First-principles data

r²SCAN+rVV10 gives charge-compensated Ca-doped tetragonal Hf0.5Zr0.5O2 (P42/nmc) with Ca on 3.12% of cation sites and vacancies on 1.56% of O sites (in-plane lattice fixed to the polar phase's (111) plane at -2% biaxial strain, most stable orientation of this phase, one Zr16Hf15CaO63 special quasirandom structure) (remark: the tetragonal cell is distorted, and is tetragonal only on average) a density of 8.105 g/cm³ and an effective polar phonon frequency of 273 cm-1.
rev-vdW-DF2 predicts that WCl4* on W(110) (remark: this method missed its lab check) has an adsorption energy (negative if bound) of -5.45 eV and a formation energy (against W(s), HCl(g) and H2(g)) of -5.28 eV.
LAK on r²SCAN geometries predicts that a Ga atom (neighbours O at 1.84, 1.84, 1.85 and 1.87 Å; nearest metal Ga at 3.18 Å; 3.1 Å from the defect) at interstitial H (charge 0; as H on metal; nearest metals Zn at 1.7 Å, Zn at 2.0 Å, Ga at 3.0 Å, Ga at 3.1 Å and Ga at 3.1 Å) in amorphous ternary oxide containing gallium and zinc in a mole ratio of 1 to 1 (remark: a learned potential made the glass; this form is never the stable one in HSE06) has a net s spin on the atom (in its PAW sphere) of -0.001 electrons, a net p spin on the atom (in its PAW sphere) of 0.000 electrons and a net d spin on the atom (in its PAW sphere) of 0.001 electrons.
B2GP-PLYP-D3(BJ)//ωB97X-D3(BJ) gives the gas-phase dissociative ionization e⁻ + SnMe3(Me-amd) → SnMe3 + Me-amd⁺ (rearranged) + 2 e⁻ (Me-amd: N,N'-dimethylacetamidinato) (remark: not checked against measurements) a thermochemical threshold energy at 0 K of 11.38 eV.
DFT (PBEsol) predicts that the fcc-Ir(111)/B20-CoSi(001) interface (from bottom to top, interface supercell of 15:5 surface cells, strain no more than 1%, close-packed rows 3° off those of the crystal before) (remark: the same calculation in r2SCAN missed its lab check; an idealized interface) has a work of adhesion (between the lower Ir and the upper CoSi) of 3.87 J/m².
ωB97M-V//r²SCAN+rVV10 gives the reaction Cd(CH3COO)* + F* → Cd vacancy + CdF(CH3COO)(g) at a top Cd atom (originally bonded to 7 F) on (111) facet of CdF2 (cell area 1.50 nm²) (remark: not checked against measurements) a desorption energy of the etch product of 4.66 eV.
optB88-vdW//r²SCAN+rVV10 predicts that the reaction OH* + Hacac → acac* + H2O (Hacac = acetylacetone (enol)) on disordered RuO2 layer on Ru(0001), with 3.8 OH per nm² (a model of ruthenium's native oxide) (supercell area of 1.57 nm²) (remark: not checked against measurements; its electronic state is in doubt; one patch of a glass that a learned potential made) has a reaction energy (from the separated reactants to the adsorbed products) of -0.52 eV, a reaction energy (from the separated reactants to the separated products) of -0.28 eV and a desorption energy of the gaseous product of 0.24 eV.
CCSD(T)//ωB97X-D3(BJ) gives the gas-phase dissociative ionization e⁻ + RuOF3 → RuOF2⁺ + F + 2 e⁻ (remark: not checked against measurements; some of this molecule's thresholds have a large triples correction; a ground state's spin is unsure) a thermochemical threshold energy at 0 K of 13.67 eV.
ωB97M-V//PBE0-D3(BJ) gives the gas-phase reaction ZrCl3(NEt2) → ZrCl2(NEt2) + Cl (remark: not checked against measurements) a bond dissociation enthalpy at 298 K of 489.3 kJ/mol, a Gibbs energy of reaction at 298 K and 1 bar of 447 kJ/mol, a Gibbs energy of reaction at 500 K and 1 bar of 418 kJ/mol and a Gibbs energy of reaction at 700 K and 1 bar of 389 kJ/mol.
DD-PBE0 on HSE06 geometries predicts that vanadium (V, which isn't a vacancy) on Si's site in alpha-quartz SiO2 (P3221) (charge -1, spin 1, about C2 symmetry, nucleus: O with 2 Si at 1.61 to 1.63 Å, 4.04 Å from the atom with the most spin, mean of 2 alike) has an isotropic ¹⁷O hyperfine coupling a of -0.29 MHz, an axial ¹⁷O hyperfine coupling b (A∥ = a + 2b) of -0.20 MHz, a quadrupole coupling eQVzz/h of ¹⁷O of -5.26 MHz and a net spin on the atom (in its Voronoi cell) of 0.001 electrons.
transition-state theory on ωB97M-V//r²SCAN+rVV10 predicts that tricarbonyl(trimethylenemethane)ruthenium adsorbed on a full inhibitor layer of aniline (bound by aniline + OH* → C6H6N* + H2O; 3.9 per nm²), less one molecule per cell, on amorphous Ta2O5 film surface with an areal OH density of 4.7/nm² (supercell area of 1.27 nm²) (remark: not checked against measurements; one patch of a glass that a learned potential made; the slab has a lower form; with estimated vibrations) has a Arrhenius activation energy of molecular desorption (250 °C) of 0.61 eV, a log10 of the rate constant of molecular desorption in s⁻¹ (150 °C) of 10.3, a log10 of the rate constant of molecular desorption in s⁻¹ (250 °C) of 11.7 and a log10 of the rate constant of molecular desorption in s⁻¹ (350 °C) of 12.6.
DFT (r2SCAN) predicts that a Zn atom (bonded to 5 O; to 4 O without the defect; 3.27 Å from the defect) at interstitial H (charge -1; as a hydroxyl; nearest metals Zn at 2.4 Å, Zn at 2.5 Å, In at 2.5 Å, Zn at 2.5 Å and In at 2.9 Å) in In-Ga-Zn oxide (amorphous, 5:1:6 metal atomic ratio) (remark: such values missed their lab check; a learned potential made the glass; metals trap two of the electrons, and in HSE06 such forms are almost never as stable as charge +1; includes a lasting rearrangement of the glass) has a quadrupole coupling C_Q of ⁶⁷Zn of -18.2 MHz and a field-gradient asymmetry η of 0.68.
r²SCAN+rVV10 gives ZrCl4 adsorbed on TiN(111), with a full layer of O in the places of the next N (coverage 1.08 per nm², intact) (remark: an idealized termination; at best metastable, as a reacted form is lower in r2SCAN+rVV10) a deformation energy of the surface of 0.01 eV, a deformation energy of the adsorbate of 0.01 eV, an interaction energy of the deformed adsorbate and surface of -0.51 eV, a nonlocal dispersion term of the adsorption energy of -0.38 eV, a zero-point energy change on adsorption of 0.01 eV and a highest harmonic wavenumber of the adsorbate of 425 cm-1.
r²SCAN with a full core hole predicts that an O atom (neighbours In at 2.01 Å (which has 5 O), In at 2.07 Å (5 O), In at 2.08 Å (6 O); 2.83 Å from the defect) at an O vacancy (charge 0; the missing O was bonded to 3 In; nearest metals In at 1.7 Å, In at 1.8 Å, In at 2.2 Å, In at 3.2 Å and Ga at 3.6 Å) in In-Ga-Zn oxide (amorphous, 3:1:1 metal atomic ratio) (broadening = 1 eV, energy calibrated to expt. ZnO peak) (remark: not checked against measurements; a learned potential made the glass) has a peak cross-section of the O K-edge absorption (1st of 4 peaks) of 0.86 Mb, a peak cross-section of the O K-edge absorption (2nd of 4 peaks) of 0.69 Mb, a peak cross-section of the O K-edge absorption (3rd of 4 peaks) of 0.69 Mb and a peak cross-section of the O K-edge absorption (4th of 4 peaks) of 0.68 Mb.
HSE06+D3(BJ)//r²SCAN+rVV10 predicts that an isolated H adatom on clean β-Si3N4(0001) (remark: not checked against measurements; the surface is metastable, as it has a lower form) has an adsorption energy from the free atom (negative if bound) of -3.344 eV.
HSE06 on r²SCAN geometries predicts that a Zn atom (bonded to 4 O at 1.94 to 2.02 Å) in In-Ga-Zn oxide (amorphous, 1:1:4 metal atomic ratio) (pristine, quenched model 3) (remark: such values missed their lab check; a learned potential made the glass) has a quadrupole coupling C_Q of ⁶⁷Zn of 21.8 MHz.
DFT (PBEsol) gives the band of the bend of OH bonded to Si (3 modes per cell) at the reacting site before the step O-H* + HfCl4 → O-HfCl3* + HCl on (OH + H)/Si(100)-(2×1) with one pair on every dimer and all pairs oriented alike along the row (simulation cell of 1.2 nm²) (remark: not checked against measurements; rough, from few k-points) an infrared intensity (per cell, summed over both in-plane directions) of 370 km/mol.
optB88-vdW//r²SCAN+rVV10 gives the reaction EtI → I* + C2H5* (EtI = iodoethane) on bare Cu(111) (0.88 nm² cell) (remark: not checked against measurements) a reaction energy (from the separated reactants to the adsorbed products) of -1.28 eV.
r²SCAN+rVV10 predicts that Y-doped wurtzite Al0.67Sc0.33N with Y on 16.7% of cation sites (film orientation (0001), 0% biaxial strain, Al24Sc16Y8N48 simulation cell, one quasi-random structure) (remark: not checked against measurements) has a longitudinal sound speed along c at open circuit of 7.79 km/s.
DFT (PBEsol) predicts that a free-standing 0.93 nm diameter [10-10] nanowire of Co (P63/mmc) (28 atoms per repeat) has a mean change in bond length on relaxing from the ideal cut of -1.6 % and a largest distance between nuclei across the wire of 8.5 Å.
HSE06 on r²SCAN geometries gives Sb-doped SnO2 (P42/mnm, 4.17% of Sn sites substituted, 1.1×10²¹ cm⁻³) (periodically repeated neutral dopants, lattice constants fixed at the undoped r2SCAN values, no SOC) (remark: not checked against measurements) a shift of the valence band edge on doping (aligned at the host's cores) of -0.047 eV, a spectral weight kept by the valence band edge of 99 %, a share of the valence band edge on Sb of 0.0 %, a shift of the conduction band edge on doping (aligned at the host's cores) of -0.286 eV, a spectral weight kept by the conduction band edge of 98 % and a share of the conduction band edge on Sb of 5.1 %.
PBE0-D3(BJ)/SMD//B3LYP-D4 gives silicon–hydrogen bond cleavage by the OH⁻ ion in water for silicon modeled as a SiH(SiH3)2-H cluster (plus 2 explicit H2O, etchant conc. 1 M, proceeding associatively) (remark: this method missed its lab check; rough, as its top isn't a saddle) a Gibbs energy barrier at 25 °C (largest rise from the reactants or any minimum reached first) of 64.5 kJ/mol and a log10 of the Eyring rate per bond in s⁻¹ (25 °C, 1 mol/L of etchant) of 1.5.
DFT (r2SCAN) predicts that B-doped wurtzite GaN with B on 8.33% of cation sites (Ga44B4N48 SQS (one configuration), (0001) film strained biaxially by +3%, homogeneous +P to -P or reverse switching through the layered hexagonal structure) (remark: the same calculation in r2SCAN+rVV10 missed its lab check; real films switch at far lower fields) has an intrinsic coercive field from the path's steepest slope (forward) of 34.7 MV/cm and an intrinsic coercive field from the path's steepest slope (backward) of 34.7 MV/cm.
HSE06+rVV10 on r²SCAN+rVV10 geometries gives an isolated K atom on free-standing Stone-Wales-defected graphene (remark: the same calculation in r2SCAN+rVV10 missed its lab check) a binding energy (at its deepest site, against the free atom, positive if bound) of 1.71 eV, an energy relative to the free atom (at the transition state for passing through) of 10.64 eV, an energy relative to an adatom on the pristine sheet (at its deepest site) of -0.37 eV and an energy relative to an adatom on the pristine sheet (at the transition state for passing through) of 11.98 eV.
PBE0-D3(BJ)//ωB97X-D3(BJ) predicts that the gas-phase ion-pair formation e⁻ + CF3CHFCF3 → CF3CHFCF2⁺ + F⁻ + e⁻ (parent molecule: 1,1,1,2,3,3,3-heptafluoropropane) (remark: not checked against measurements) has a thermochemical threshold energy at 0 K of 10.62 eV.
transition-state theory on r²SCAN+rVV10 predicts that the reaction MoOCl4 → MoCl4* + O* at a full inhibitor layer of acetylacetone (enol) (bound by Hacac → C5H7O2* + ½ H2; 3.3 per nm²) on Mo(110) (clean surface) (1.54 nm² supercell, gas pressure 10 Pa) (remark: not checked against measurements; each molecule is taken to wait as the bound ion; from a constrained structure, not a true saddle; other bonds change too; the adsorbed precursor is ionized, so this holds only at about one per cell; the inhibitors move aside, over an unknown barrier; the product can fall back, so it assumes a further step that takes 1 s; with estimated vibrations) has a log10 of the net rate per site in s⁻¹, ignoring competing reactions (250 °C) of -5.7, a log10 of the net rate per site in s⁻¹, ignoring competing reactions (400 °C) of -4.7 and a log10 of the net rate per site in s⁻¹, ignoring competing reactions (550 °C) of -4.6.
PBEsol + dilute-defect thermodynamics predicts that the point defect V_Ni in NiSi (Pnma) (remark: the same calculation in r2SCAN missed its lab check on diffusion in compounds) has an effective (Arrhenius) formation energy at 300 °C (stoichiometric crystal) of 1.31 eV, an effective (Arrhenius) formation energy at 300 °C (0.2 at.% excess Ni) of 2.18 eV and an effective (Arrhenius) formation energy at 300 °C (0.2 at.% excess Si) of 0.10 eV.
ωB97X-D3(BJ) predicts that gaseous Ga(iPr)2⁻ (singlet, anion of: diisopropylgallium) has a Hirshfeld charge on the Ga atom of -0.14 e and a Hirshfeld charge on each isopropyl ligand of -0.43 e.
HSE06 on r²SCAN geometries predicts that an O atom (bonded to 2 In and 2 Zn; 3.63 Å from the defect) at an O vacancy (charge +2; the missing O was bonded to 1 In and 3 Zn; nearest metals Zn at 1.9 Å, Zn at 2.1 Å, In at 2.6 Å, Zn at 2.9 Å and Ga at 3.3 Å) in amorphous InGaZnO4 (cooled at 270 K/ps) (remark: such values missed their lab check; a learned potential made the glass; includes a lasting rearrangement of the glass) has a quadrupole coupling C_Q of ¹⁷O of 5.01 MHz.
r²SCAN+rVV10 gives the 8-cation-layer α-Al2O3(01-12) slab (corundum, R-3c) in vacuum (indexed with a = 4.8 Å, b = 4.8 Å, c = 13.0 Å, coverage of 1 NH3 per 24 Å² on each surface) (remark: not checked against measurements) a surface stress along the cell's 4.75 Å edge (positive if tensile) of 0.02 N/m, a surface stress perpendicular to the cell's 4.75 Å edge (positive if tensile) of 0.74 N/m and a magnitude of the shear surface stress along the cell's 4.75 Å edge of 0.00 N/m.
HISS gives the point defect Rh_i in monoclinic HfO2 (P21/c) (N↑ − N↓ equivalent to 1 μB at q = 0 and 0 μB at q = -1) (remark: one charge is never the lowest (negative U); a lower electronic state was found; such values missed their lab check) a vertical photoionization energy (electron release from charge -1) of 2.95 eV.
r²SCAN+rVV10//rev-vdW-DF2 gives Ru(C6H6)(chd) adsorbed on Ru(10-15) (chd: 1,3-cyclohexadiene) (remark: the same calculation in rev-vdW-DF2 missed its lab check; some starts fell apart, so it may be short-lived) an adsorption energy (negative if bound) of -4.68 eV and a formation energy (against Ru(s), CH4(g) and H2(g)) of 10.74 eV.